Relaxed structures from a DFT study of Ti on Si's site at the Si core of the 90° Shockley partial in SiC (F-43m)

They can include metastable forms and reference structures, such as a clean host or a free molecule. Learned potentials proposed many of the starting structures, and made any amorphous part.

The defect in the dipole's cell (C288Si287Ti), relaxed in r2SCAN:
576
Lattice="15.0888 -15.1411 0.0158 16.9147 15.1411 -0.0209 0 0 12.3218" pbc="T T T"
C 8.442 -7.881 0.016
Si 15.608 -7.254 0.006
C 15.644 -5.363 0.005
C 20.927 -5.382 0.007
Si 22.7 -4.787 0.023
Si 6.596 -4.703 0.009
Si 17.432 -4.734 0.003
C 22.752 -2.901 0.024
C 27.845 -2.915 0.007
C 6.514 -2.819 0.003
C 17.538 -2.845 0.001
Si 2.876 -2.195 0.008
Si 14.032 -2.195 0.002
C 7.77 -0.355 0.04
C 2.628 -0.307 0.017
C 14.292 -0.312 0.002
C 16.279 2.212 -0.002
C 27.268 2.159 0.004
C 11.07 2.352 -0.002
Si 18.08 2.843 -0.005
Si 29.044 2.83 -0.008
Si 12.825 2.901 0.002
C 18.154 4.733 0.001
C 23.549 4.683 0.028
C 12.87 4.768 0.007
Si 25.351 5.332 0.004
Si 9.347 5.392 -0.008
Si 14.632 5.379 0.004
Si 19.95 5.354 0.004
C 9.341 7.245 0
C 14.637 7.257 0.006
C 19.965 7.252 0.002
Si 11.105 7.855 0.021
Si 16.401 7.889 0
Si 21.754 7.885 0.006
C 11.081 9.717 0.048
C 16.363 9.776 -0.005
C 21.727 9.785 -0.005
Si 12.827 10.357 0.005
Si 18.127 10.41 -0.008
C 18.031 12.3 -0.018
Si 6.042 0.355 0.061
Si 10.899 0.507 0.128
Si 23.544 2.756 0.065
Si 24.522 -2.323 0.17
C 25.056 -0.499 0.605
Si 8.802 0.504 1.238
C 26.589 -0.493 1.315
C 13.052 -12.935 1.544
Si 14.814 -12.295 1.547
C 14.738 -10.406 1.547
C 20.03 -10.366 1.533
Si 16.506 -9.771 1.546
C 11.13 -7.886 1.546
C 16.491 -7.884 1.545
C 21.775 -7.879 1.542
Si 12.93 -7.253 1.547
Si 18.262 -7.252 1.544
C 12.966 -5.351 1.547
C 18.292 -5.369 1.544
C 7.549 -5.3 1.546
Si 20.067 -4.754 1.546
Si 9.37 -4.669 1.517
Si 14.772 -4.729 1.546
C 20.149 -2.87 1.54
C 14.879 -2.836 1.547
C 9.419 -2.75 1.469
Si 11.338 -2.153 1.529
Si 16.697 -2.204 1.539
C 22.172 -0.382 1.489
C 16.938 -0.318 1.525
Si 18.762 0.311 1.498
Si 30.173 0.312 1.506
C 3.258 2.23 1.533
C 13.648 2.221 1.542
C 18.962 2.199 1.528
C 8.455 2.325 1.491
Si 20.796 2.804 1.533
Si 4.981 2.906 1.52
Si 15.427 2.851 1.541
Si 10.205 2.951 1.534
C 15.497 4.738 1.543
C 20.847 4.709 1.542
C 26.244 4.667 1.538
C 10.222 4.799 1.543
Si 6.696 5.407 1.516
Si 11.991 5.383 1.547
Si 17.276 5.368 1.541
C 17.29 7.259 1.541
C 22.667 7.252 1.548
Si 13.748 7.874 1.548
Si 19.07 7.89 1.54
C 13.713 9.751 1.548
C 19.038 9.786 1.535
Si 15.462 10.396 1.536
Si 20.818 10.429 1.534
C 15.37 12.282 1.522
Si 17.108 12.931 1.52
C 16.889 14.822 1.51
Si 11.131 -9.803 1.551
Si 23.546 -7.291 1.553
Si 7.544 -7.232 1.559
C 23.542 -5.444 1.56
Si 25.291 -4.837 1.626
C 3.818 -2.817 1.554
Si 21.924 -2.272 1.554
Si 26.964 -2.328 1.554
Si 5.602 -2.144 1.565
C 5.285 -0.259 1.625
C 11.747 -0.295 1.584
Si 3.461 0.343 1.567
Si 13.497 0.33 1.556
Si 26.269 2.728 1.551
Si 22.654 5.328 1.567
C 11.99 7.246 1.558
C 25.262 -2.994 1.715
C 24.384 2.108 1.656
Si 23.92 0.233 1.869
C 9.125 -0.276 2.94
Si 8.609 -2.102 3.032
C 29.276 -0.335 3.007
Si 21.341 0.268 3.019
Si 27.4 0.265 2.961
Si 7.578 2.953 3.027
C 15.711 -12.926 3.087
Si 17.461 -12.285 3.091
C 12.051 -10.422 3.087
C 17.393 -10.401 3.087
Si 13.834 -9.782 3.086
Si 19.148 -9.76 3.082
C 8.443 -7.885 3.095
C 13.823 -7.886 3.086
C 19.131 -7.887 3.084
Si 15.608 -7.256 3.085
Si 20.894 -7.272 3.084
Si 10.238 -7.234 3.086
C 15.646 -5.365 3.084
C 20.903 -5.415 3.087
C 10.259 -5.309 3.076
Si 22.669 -4.845 3.093
Si 12.082 -4.704 3.088
Si 17.432 -4.735 3.084
Si 6.652 -4.636 3.091
C 22.675 -3.019 3.09
C 27.847 -2.902 3.101
C 12.167 -2.805 3.097
C 17.535 -2.847 3.081
C 6.646 -2.665 3.088
Si 2.86 -2.199 3.086
Si 14.026 -2.19 3.09
Si 19.326 -2.224 3.078
C 2.605 -0.308 3.086
C 14.298 -0.307 3.107
C 19.547 -0.335 3.056
Si 0.812 0.323 3.069
Si 10.884 0.35 3.105
Si 16.106 0.324 3.083
C 11.022 2.24 3.067
C 16.287 2.212 3.078
C 21.659 2.156 3.096
C 27.243 2.164 3.063
C 5.822 2.353 3.069
Si 18.088 2.841 3.073
Si 29.032 2.819 3.058
Si 12.795 2.857 3.08
C 12.849 4.737 3.086
C 18.16 4.735 3.078
C 23.546 4.681 3.128
C 7.579 4.806 3.05
Si 25.352 5.327 3.086
Si 9.342 5.402 3.077
Si 14.62 5.364 3.083
Si 19.957 5.358 3.082
C 14.629 7.245 3.086
C 9.338 7.255 3.085
C 19.977 7.264 3.079
Si 11.107 7.849 3.103
Si 16.396 7.883 3.081
Si 21.771 7.905 3.084
C 11.09 9.701 3.13
C 16.358 9.77 3.076
C 21.762 9.829 3.074
Si 12.826 10.359 3.094
Si 18.121 10.406 3.072
C 18.02 12.294 3.063
Si 14.463 12.917 3.054
Si 6.006 0.5 3.207
Si 23.533 2.757 3.185
Si 24.356 -2.347 3.267
C 23.844 -0.513 3.731
Si 8.105 0.511 4.257
C 22.305 -0.502 4.405
C 26.733 -0.38 4.547
C 13.035 -12.938 4.621
Si 14.805 -12.3 4.625
C 14.733 -10.409 4.628
C 20.028 -10.363 4.632
Si 11.15 -9.783 4.629
Si 16.502 -9.773 4.627
C 11.141 -7.877 4.623
C 16.488 -7.887 4.626
C 21.777 -7.878 4.624
Si 18.258 -7.255 4.624
Si 23.546 -7.282 4.64
Si 7.544 -7.233 4.635
Si 12.936 -7.248 4.625
C 12.972 -5.351 4.623
C 18.287 -5.376 4.625
C 23.543 -5.428 4.646
C 7.549 -5.302 4.631
Si 20.06 -4.767 4.625
Si 9.366 -4.666 4.625
Si 14.775 -4.729 4.625
C 20.135 -2.893 4.622
C 3.802 -2.832 4.619
C 14.886 -2.84 4.625
C 9.406 -2.738 4.625
Si 21.906 -2.329 4.612
Si 26.959 -2.272 4.631
Si 16.699 -2.204 4.622
Si 5.57 -2.145 4.621
C 16.94 -0.318 4.621
Si 3.408 0.334 4.638
Si 13.449 0.34 4.648
Si 18.743 0.315 4.603
Si 30.147 0.309 4.568
C 3.25 2.229 4.619
C 13.643 2.223 4.622
C 18.95 2.205 4.617
C 8.438 2.321 4.556
Si 15.427 2.848 4.618
Si 20.776 2.819 4.621
Si 26.339 2.807 4.636
Si 4.976 2.91 4.619
Si 10.196 2.904 4.602
C 15.495 4.736 4.622
C 20.84 4.72 4.627
C 26.28 4.711 4.621
C 10.215 4.77 4.611
Si 22.648 5.34 4.648
Si 6.697 5.403 4.599
Si 11.984 5.372 4.628
Si 17.276 5.365 4.619
C 11.986 7.237 4.639
C 17.289 7.256 4.62
C 22.664 7.258 4.629
Si 13.747 7.868 4.627
Si 19.069 7.886 4.619
C 13.714 9.742 4.627
C 19.035 9.779 4.612
Si 15.46 10.396 4.615
Si 20.812 10.421 4.611
C 15.365 12.285 4.601
Si 17.104 12.931 4.599
C 16.877 14.823 4.58
Si 25.3 -4.826 4.684
C 25.277 -2.974 4.74
Si 11.302 -2.152 4.653
C 5.153 -0.283 4.667
C 11.605 -0.27 4.694
C 24.557 2.142 4.741
Si 24.988 0.259 4.953
C 7.806 -0.291 5.956
Si 21.513 0.259 6.049
Si 8.314 -2.144 6.091
C 19.634 -0.338 6.103
C 29.359 -0.339 6.126
Si 27.566 0.264 6.081
C 21.69 2.157 6.138
C 5.872 2.255 6.142
Si 7.588 2.935 6.105
C 7.578 4.791 6.131
C 18.025 12.296 6.143
Si 14.468 12.908 6.142
C 15.705 -12.927 6.167
Si 17.454 -12.284 6.168
C 12.054 -10.415 6.171
C 17.393 -10.397 6.168
Si 13.836 -9.778 6.17
Si 19.147 -9.743 6.163
C 8.443 -7.883 6.176
C 13.823 -7.882 6.168
C 19.136 -7.87 6.165
Si 15.608 -7.254 6.168
Si 20.906 -7.256 6.166
Si 10.242 -7.244 6.164
C 15.645 -5.363 6.167
C 20.927 -5.382 6.169
C 10.273 -5.334 6.151
Si 22.699 -4.787 6.185
Si 6.598 -4.699 6.168
Si 12.09 -4.715 6.164
Si 17.432 -4.734 6.166
C 22.752 -2.901 6.185
C 27.844 -2.916 6.168
C 6.518 -2.809 6.159
C 12.195 -2.822 6.165
C 17.538 -2.845 6.163
Si 2.867 -2.198 6.166
Si 14.034 -2.196 6.165
Si 19.337 -2.221 6.154
C 2.597 -0.311 6.18
C 14.3 -0.313 6.167
Si 0.8 0.321 6.157
Si 16.096 0.323 6.154
Si 6.034 0.358 6.16
C 16.281 2.212 6.16
C 27.267 2.158 6.166
C 11.078 2.352 6.153
Si 18.082 2.843 6.156
Si 23.544 2.756 6.225
Si 29.043 2.83 6.154
Si 12.829 2.902 6.161
C 18.155 4.733 6.162
C 23.549 4.682 6.189
C 12.87 4.767 6.167
Si 25.352 5.33 6.164
Si 9.344 5.388 6.15
Si 14.631 5.379 6.164
Si 19.95 5.354 6.165
C 9.339 7.243 6.16
C 14.636 7.256 6.167
C 19.966 7.252 6.162
Si 11.103 7.853 6.181
Si 16.4 7.888 6.16
Si 21.755 7.886 6.166
C 11.08 9.715 6.209
C 16.361 9.774 6.156
C 21.728 9.787 6.155
Si 12.826 10.356 6.166
Si 18.124 10.408 6.152
Si 24.522 -2.324 6.331
Si 10.922 0.505 6.28
C 25.056 -0.5 6.766
Si 8.817 0.501 7.291
C 26.589 -0.493 7.476
C 9.402 -2.753 7.601
C 8.459 2.316 7.619
C 13.052 -12.935 7.707
Si 14.814 -12.295 7.71
C 14.738 -10.406 7.709
C 20.031 -10.368 7.692
Si 11.131 -9.803 7.713
Si 16.506 -9.772 7.709
C 11.13 -7.886 7.709
C 16.491 -7.885 7.707
C 21.777 -7.885 7.703
Si 12.93 -7.252 7.71
Si 18.262 -7.252 7.707
Si 23.546 -7.294 7.713
Si 7.543 -7.234 7.718
C 12.966 -5.351 7.71
C 18.292 -5.37 7.706
C 23.542 -5.446 7.721
C 7.546 -5.304 7.705
Si 20.067 -4.754 7.708
Si 9.364 -4.672 7.666
Si 14.772 -4.729 7.708
C 20.149 -2.87 7.702
C 3.815 -2.821 7.711
C 14.879 -2.836 7.71
Si 21.924 -2.273 7.715
Si 26.964 -2.329 7.715
Si 5.596 -2.153 7.714
Si 16.697 -2.204 7.702
Si 11.329 -2.146 7.688
C 22.171 -0.382 7.65
C 5.283 -0.272 7.726
C 11.752 -0.289 7.745
C 16.939 -0.318 7.689
Si 3.458 0.339 7.705
Si 13.5 0.333 7.718
Si 18.762 0.311 7.66
Si 30.172 0.312 7.672
C 3.256 2.227 7.688
C 13.651 2.223 7.702
C 18.962 2.199 7.69
Si 26.269 2.728 7.712
Si 20.795 2.804 7.694
Si 4.978 2.905 7.671
Si 15.428 2.851 7.702
Si 10.205 2.952 7.683
C 15.497 4.738 7.704
C 20.847 4.709 7.703
C 26.244 4.667 7.699
C 10.222 4.799 7.7
Si 22.654 5.328 7.728
Si 6.699 5.397 7.674
Si 11.991 5.384 7.706
Si 17.276 5.368 7.702
C 11.989 7.246 7.718
C 17.29 7.259 7.701
C 22.666 7.25 7.709
Si 13.748 7.874 7.708
Si 19.07 7.89 7.7
C 13.713 9.751 7.71
C 19.037 9.785 7.695
Si 15.462 10.396 7.697
Si 20.816 10.426 7.693
C 15.369 12.281 7.684
Si 17.107 12.93 7.682
C 16.887 14.822 7.678
Si 25.291 -4.838 7.787
C 24.384 2.107 7.817
C 25.262 -2.994 7.876
Si 23.92 0.232 8.03
C 9.111 -0.314 8.953
Si 27.401 0.265 9.123
C 15.717 -12.926 9.249
C 12.051 -10.421 9.249
C 17.397 -10.404 9.248
Si 13.834 -9.782 9.248
Si 19.152 -9.764 9.244
C 13.823 -7.886 9.247
C 19.133 -7.891 9.246
Si 15.608 -7.256 9.247
Si 20.896 -7.277 9.244
Si 10.235 -7.229 9.246
C 15.645 -5.366 9.246
C 20.904 -5.418 9.248
C 10.253 -5.299 9.234
Si 12.078 -4.7 9.248
Si 17.432 -4.736 9.245
Si 6.649 -4.644 9.249
C 17.535 -2.848 9.242
C 6.639 -2.678 9.241
Si 2.867 -2.199 9.246
Si 19.326 -2.224 9.239
Si 8.592 -2.117 9.169
C 2.631 -0.307 9.246
C 19.547 -0.336 9.218
C 29.277 -0.336 9.17
Si 0.825 0.323 9.231
Si 16.105 0.324 9.246
Si 21.341 0.268 9.18
Si 10.857 0.362 9.247
C 16.286 2.213 9.24
C 27.243 2.164 9.225
C 5.823 2.347 9.218
C 11.019 2.252 9.223
Si 18.087 2.841 9.235
Si 29.032 2.82 9.22
Si 7.584 2.92 9.174
Si 12.794 2.862 9.237
C 12.85 4.741 9.245
C 18.16 4.735 9.239
C 7.584 4.788 9.208
Si 25.352 5.328 9.247
Si 9.345 5.399 9.237
Si 14.621 5.366 9.243
Si 19.957 5.357 9.243
C 14.63 7.247 9.246
C 9.338 7.253 9.245
C 19.976 7.263 9.24
Si 16.397 7.884 9.241
Si 21.77 7.903 9.245
C 16.36 9.771 9.237
C 21.759 9.826 9.234
Si 18.123 10.407 9.233
C 18.025 12.296 9.223
Si 14.464 12.917 9.216
Si 17.467 -12.287 9.25
C 8.441 -7.885 9.256
Si 22.669 -4.846 9.254
C 22.676 -3.02 9.251
C 27.847 -2.902 9.263
C 12.16 -2.801 9.256
Si 14.022 -2.189 9.251
C 14.296 -0.305 9.271
Si 6.016 0.483 9.268
C 21.659 2.156 9.257
Si 23.533 2.757 9.346
C 23.546 4.681 9.289
Si 11.107 7.848 9.264
C 11.09 9.701 9.291
Si 12.826 10.359 9.255
Si 24.356 -2.348 9.428
C 23.844 -0.514 9.892
Ti 8.157 0.435 10.503
C 22.305 -0.502 10.566
C 26.732 -0.38 10.708
Si 30.152 0.31 10.729
C 8.456 2.383 10.738
C 16.888 14.824 10.741
C 13.039 -12.938 10.782
Si 14.809 -12.3 10.787
C 14.735 -10.409 10.789
C 20.035 -10.371 10.792
Si 11.149 -9.78 10.79
Si 16.505 -9.775 10.788
C 11.14 -7.872 10.784
C 16.489 -7.888 10.787
C 21.78 -7.884 10.784
Si 18.259 -7.256 10.785
Si 23.547 -7.284 10.8
Si 7.543 -7.233 10.796
Si 12.935 -7.247 10.786
C 18.287 -5.377 10.786
C 23.544 -5.429 10.807
C 7.547 -5.302 10.791
C 12.97 -5.35 10.783
Si 20.061 -4.768 10.785
Si 25.3 -4.826 10.845
Si 9.359 -4.658 10.788
Si 14.774 -4.729 10.785
C 20.136 -2.894 10.782
C 3.811 -2.826 10.781
C 14.884 -2.839 10.785
C 9.391 -2.715 10.791
Si 21.906 -2.329 10.773
Si 26.959 -2.272 10.792
Si 5.585 -2.153 10.782
Si 16.698 -2.204 10.782
Si 11.292 -2.148 10.811
C 5.229 -0.273 10.822
C 11.575 -0.264 10.847
C 16.939 -0.318 10.782
Si 3.448 0.339 10.796
Si 13.436 0.343 10.806
Si 18.742 0.315 10.764
C 3.261 2.228 10.78
C 13.636 2.225 10.783
C 18.949 2.205 10.778
Si 15.424 2.848 10.779
Si 20.776 2.819 10.782
Si 26.339 2.807 10.797
Si 4.987 2.9 10.779
Si 10.207 2.926 10.764
C 15.494 4.736 10.783
C 20.84 4.72 10.788
C 26.279 4.712 10.782
C 10.228 4.786 10.774
Si 22.647 5.34 10.809
Si 6.704 5.394 10.759
Si 11.992 5.38 10.789
Si 17.276 5.366 10.78
C 11.991 7.243 10.8
C 17.29 7.257 10.781
C 22.664 7.258 10.79
Si 13.75 7.871 10.788
Si 19.07 7.887 10.78
C 13.717 9.745 10.789
C 19.037 9.782 10.773
Si 15.462 10.398 10.776
Si 20.816 10.422 10.773
C 15.369 12.287 10.762
Si 17.11 12.932 10.76
C 25.277 -2.974 10.901
C 24.557 2.142 10.901
Si 24.988 0.259 11.114
Si 21.514 0.259 12.209
Si 27.566 0.264 12.241
C 15.711 -12.927 12.328
Si 17.46 -12.286 12.331
C 12.054 -10.414 12.331
C 17.396 -10.398 12.328
Si 13.837 -9.777 12.33
Si 19.15 -9.745 12.323
C 13.823 -7.882 12.328
C 19.138 -7.872 12.325
Si 20.907 -7.256 12.324
Si 10.24 -7.239 12.325
C 10.27 -5.326 12.313
Si 12.089 -4.713 12.323
C 12.192 -2.82 12.322
Si 8.311 -2.151 12.313
Si 19.337 -2.221 12.314
C 19.635 -0.339 12.263
C 29.36 -0.339 12.284
Si 0.815 0.322 12.316
Si 16.093 0.324 12.313
C 21.691 2.158 12.299
C 5.881 2.254 12.314
Si 7.596 2.94 12.288
C 7.579 4.797 12.303
Si 14.47 12.909 12.303
